Computed values

- low-density amorphous InGaZnO₄ (5.24 g/cm³), Ga atom (neighbours O at 1.88, 1.92, 1.94, 1.95 and 1.96 Å; nearest metal Zn at 2.80 Å), non-defective cell, melt-quench realization 2: HSE06 ΔSCF on r2SCAN geometries (remark: not checked against measurements; a learned potential made the glass) Ga 2p BE shift vs. mean Ga BE of the defect-free film -0.52 eV
- Si, interstitial Os atom, ground-state structure at each charge state q: DD-r2SCAN isotropic elastic dipole in charge state +2 with the Fermi level at the VBM (positive for lattice expansion) 1.4 eV
- OH-terminated amorphous SiO₂ (4.1 OH/nm²), reaction O-H* + SiH4 → O-SiH3* + H2 (first ligand exchange), surface cell area 1.45 nm²: transition-state theory on rev-vdW-DF2//r2SCAN+rVV10 (remark: r2SCAN+rVV10 missed its lab check on barriers; one patch of a glass that a learned potential made) lg(r/s⁻¹) per free surface site, gas → TS, 1 Torr, 100 °C -12.5, lg(r/s⁻¹) per free surface site, gas → TS, 1 Torr, 200 °C -9.5, lg(r/s⁻¹) per free surface site, gas → TS, 1 Torr, 300 °C -7.4, lg(r/s⁻¹) per free surface site, gas → TS, 1 Torr, 400 °C -6.0, log₁₀ of the first-order rate constant for reaction from the adsorbed state, in s⁻¹, at 100 °C -6.9, log₁₀ of the first-order rate constant for reaction from the adsorbed state, in s⁻¹, at 200 °C -3.2
- H-covered 4H-SiC(0001), reaction SiH3(g) + H* → SiH4(g) (abstraction by a radical) at a surface Si atom, 0.98 nm² cell: rev-vdW-DF2//r2SCAN+rVV10 (remark: r2SCAN+rVV10 missed its lab check on barriers; a barrierless path may exist) activation barrier from the adsorbed state 0.10 eV, energy of the transition state above the separated reactants -0.06 eV, E_b,rev referenced to the adsorbed products 0.18 eV, effective energy barrier including the desorption step (largest climb from any state to any later state) 0.13 eV
- elementary step HCOOH* + * → CHOH* + O* on Ru(0001): r2SCAN+rVV10//rev-vdW-DF2 (remark: the same calculation in rev-vdW-DF2 missed its lab check) forward activation barrier from the adsorbed reactant 0.55 eV, E_TS relative to the gas-phase reactant -0.47 eV
- the reaction AlH2I* → AlHI* + H* on Al-terminated Al3Ti(110): RPBE//rev-vdW-DF2 forward activation barrier from the adsorbed reactant 0.39 eV, E_TS relative to the gas-phase reactant -1.10 eV
- Σ7 (321)[-111] symmetric tilt grain boundary in CsCl-type RuAl: r2SCAN (remark: not checked against measurements; the work of separation may be too high; may not be converged) W_sep 3.83 J/m²
- AlMe3 adsorbed on β-Si3N4(0001) with 6.0 F and 6.0 NH per nm², non-dissociative adsorption, θ = 0.67 nm⁻²: RPBE-D3//r2SCAN+rVV10 (remark: not checked against measurements; at best metastable, as a reacted form is lower in r2SCAN+rVV10) adsorption energy relative to ½ Al2Me6 -0.17 eV
- Li single atom on pristine 1T-phase PtSe₂ monolayer, free-standing: HSE06+rVV10 on r2SCAN+rVV10 geometries (remark: not checked against measurements) out-of-plane migration barrier through the layer from the landing site 1.81 eV
- the gas-phase reaction HfCpCl3 + Si(NH2)(OSiH3)3 → Hf(NHSi(OSiH3)3)Cl3 + CpH, second reactant: a molecular model of an amino group on oxide; surface modeled: silicon oxynitride: PW6B95-D3(BJ)//ωB97X-D3(BJ) (remark: not checked against measurements; another of the model's groups binds in the highest saddle, which may lie too low) ΔH‡(298 K) relative to separated reactants on the singlet surface 73.2 kJ/mol
- clean (110) surface of tungsten, reaction Hf(MeCp)2Me(OMe) → C14H19HfO* + H* (by C-H scission; Hf(MeCp)2Me(OMe) = methoxo(methyl)bis(methylcyclopentadienyl)hafnium) at a full inhibitor layer of 3-hexyne (bound by hexyne → C6H9* + ½ H2; 3.4 per nm²), 1.48 nm² surface unit cell: optB88-vdW//r2SCAN+rVV10 (remark: not checked against measurements) saddle-point energy relative to the isolated reactants 1.16 eV, E_a from the adsorbed state 2.08 eV, inhibitor-induced shift in transition-state energy (inhibited minus uninhibited surface, each at its best site) 3.40 eV
- In-Zn-O in the amorphous phase (In:Zn at. ratio 2:1), Zn atom (bonded to 5 O; 3.60 Å from the defect) at interstitial H (charge -1; as a hydroxyl; nearest metals Zn at 2.2 Å, In at 2.6 Å, Zn at 2.9 Å, In at 3.1 Å and In at 3.1 Å): r2SCAN (remark: not checked against measurements; a learned potential made the glass; the structure isn't a minimum in HSE06; it may ionize in a larger cell; metals trap two of the electrons, and in HSE06 such forms are almost never as stable as charge +1; includes a lasting rearrangement of the glass; without the cell's charged background, about 0.2 eV higher per unit of positive charge; with the core hole its sign may differ) Zn 1s BE shift (initial state only) vs. mean Zn BE of the defect-free film -0.04 eV, initial-state zinc 1s core-electron binding energy minus that of the same atom without the defect 0.18 eV
- a-HfO₂ with a surface OH coverage of 6.7 per nm², reaction O-H* + Hf(MeCp)2Me(OMe) → O-Hf(MeCp)2Me* + MeOH (Hf(MeCp)2Me(OMe) = methoxo(methyl)bis(methylcyclopentadienyl)hafnium) at a full inhibitor layer of acetylacetone (enol) (bound by Hacac + OH* → C5H7O2* + H2O; 3.3 per nm²), less one molecule per cell,, A = 1.19 nm², P = 10 Pa: transition-state theory on rev-vdW-DF2//r2SCAN+rVV10 (remark: not checked against measurements; a spectator ligand has slipped on or left its metal; a surface atom is drawn up, over an unknown barrier; one patch of a glass that a learned potential made; with estimated vibrations) log10 of net reaction events per site per second at 150 °C, disregarding competing reactions -23.6, log10 of net reaction events per site per second at 250 °C, disregarding competing reactions -19.9, log10 of net reaction events per site per second at 350 °C, disregarding competing reactions -17.3
- reaction MoO(PhEt)* → MoO* + PhEt* on Mo(321), PhEt: ethylbenzene: RPBE//rev-vdW-DF2 forward activation barrier from the adsorbed reactant 0.52 eV